MACE-MPA-0 (machine-learned potential) run on TaNiCo₄ in F4̄3m finished: Voigt–Reuss–Hill shear modulus = 93.69 GPa, Young's modulus E in the Hill approximation = 250.2 GPa, C11 = 370.1 GPa, C12 = 194.4 GPa, C44 = 97.81 GPa, Poisson's ratio (Hill) = 0.335
SevenNet-0+D3(BJ) (machine-learned potential) run on K₂TeO₄ in I4̄2m finished: Voigt–Reuss–Hill shear modulus = 3.31 GPa, Young's modulus E in the Hill approximation = 9.39 GPa, C11 = 28.95 GPa, C12 = 17.83 GPa, C13 = 16.49 GPa, C33 = 19.32 GPa
MACE-MPA-0 (machine-learned potential) run on MgLu2SiO6 in R-3 finished: Voigt–Reuss–Hill shear modulus = 69.67 GPa, Young's modulus E in the Hill approximation = 172.8 GPa, C11 = 271.8 GPa, C12 = 88.96 GPa, C13 = 15.62 GPa, C33 = 229.9 GPa
SevenNet-0 (machine-learned potential) run on Lu₃GaN in Pm3̄m finished: Voigt–Reuss–Hill shear modulus = 40.22 GPa, Young's modulus E in the Hill approximation = 105.1 GPa, C11 = 180.8 GPa, C12 = 45.76 GPa, C44 = 28.05 GPa, Poisson's ratio (Hill) = 0.307
PET-OMAD-S (machine-learned potential) run on Cu₂CdSiS₄ in I4̄2m finished: Voigt–Reuss–Hill shear modulus = 29.04 GPa, Young's modulus E in the Hill approximation = 77.93 GPa, C11 = 109.8 GPa, C12 = 74.60 GPa, C13 = 69.03 GPa, C33 = 96.84 GPa
MACE-MPA-0 (machine-learned potential) run on VRuPtAu in Pmmm finished: Voigt–Reuss–Hill shear modulus = 109.0 GPa, Young's modulus E in the Hill approximation = 283.0 GPa, Poisson's ratio (Hill) = 0.298, vL (polycrystal) = 5.013 km/s, polycrystalline shear wave velocity = 2.689 km/s, Debye temperature from elastic constants = 362.7 K
PET-OMat-S (machine-learned potential) run on Y3PdAg2 in P4/mmm finished: Voigt–Reuss–Hill shear modulus = 20.13 GPa, Young's modulus E in the Hill approximation = 55.02 GPa, C11 = 82.87 GPa, C12 = 58.00 GPa, C13 = 62.83 GPa, C33 = 87.04 GPa
PBEsol run on MgSnF₆ in Fm3̄m finished: Voigt–Reuss–Hill shear modulus = 38.27 GPa, Young's modulus E in the Hill approximation = 98.81 GPa, C11 = 193.4 GPa, C12 = 21.53 GPa, C44 = 20.71 GPa
PET-OMat-S (machine-learned potential) run on NbTi₂Ru in P4/mmm finished: Voigt–Reuss–Hill shear modulus = 58.49 GPa, Young's modulus E in the Hill approximation = 156.6 GPa, C11 = 257.9 GPa, C12 = 139.2 GPa, C13 = 117.1 GPa, C33 = 206.5 GPa
PET-OMAD-S (machine-learned potential) run on ordered Mg₀.₅Zn₀.₅Ag in Fm3̄m finished: Voigt–Reuss–Hill shear modulus = 24.98 GPa, Young's modulus E in the Hill approximation = 68.31 GPa, C11 = 94.33 GPa, C12 = 81.58 GPa, C44 = 56.32 GPa, Poisson's ratio (Hill) = 0.367
PET-MAD-S 1.6+D3(BJ) (machine-learned potential) run on LiGeP in P3m1 finished: Voigt–Reuss–Hill shear modulus = 26.00 GPa, Young's modulus E in the Hill approximation = 65.81 GPa, C11 = 124.4 GPa, C12 = 33.04 GPa, C13 = 20.02 GPa, C33 = 58.58 GPa
PET-OMat-S (machine-learned potential) run on LuSc₃B₈ in P6/mmm finished: Voigt–Reuss–Hill shear modulus = 186.6 GPa, Young's modulus E in the Hill approximation = 412.2 GPa, C11 = 451.4 GPa, C12 = 27.00 GPa, C13 = 65.52 GPa, C33 = 350.0 GPa